At the r²SCAN level, an O vacancy with 2 H atoms added near the interface between HfO2 and Ge(001) (0.4 Å into the amorphous HfO2 from interface 1, the upper (001) face of Ge against HfO2) (remark: one site in one model; one charge is only metastable; includes a wider rearrangement of the stack; its rebonding leaves an atom further out short of a bond; the same calculation in HSE06 missed its lab check) shows an E_t − E_v (0/-1), Ge of 1.75 eV, an E_t − E_v (0/-2), Ge of 1.08 eV and an E_t − E_v (-1/-2), Ge of 0.41 eV.
At the HSE06 level, a regular Ge-Ge bond with 2 added F in the interfacial region of nitrided GeO2 on Ge(001) (1.1 Å into the Ge from interface 2) (remark: one site in one model; one charge is only metastable; includes a wider rearrangement of the stack; this method missed its lab check) shows an E_t − E_v (+2/0), Ge of -0.26 eV, an E_t − E_v (+1/0), Ge of -1.01 eV and an E_t − E_v (0/-2), Ge of 1.03 eV.
At the HSE06 level, a Ge vacancy near the interface of SiO2 on Ge(001) (0.8 Å into the Ge from interface 1, at a site bonded to 2 Ge + 2 O) (remark: one site in one model; one charge is only metastable; includes a wider rearrangement of the stack; not converged with the cell's size; this method missed its lab check) shows an E_t − E_v (+1/0), Ge of -0.28 eV, a trap depth below the Ge conduction band, +1/0 transition of 0.95 eV, a trap energy E_T − E_V for the +1/0 transition, with respect to the a-SiO2 valence band of 3.10 eV and a CTL (+1/0) depth below the a-SiO2 CBM of 4.37 eV.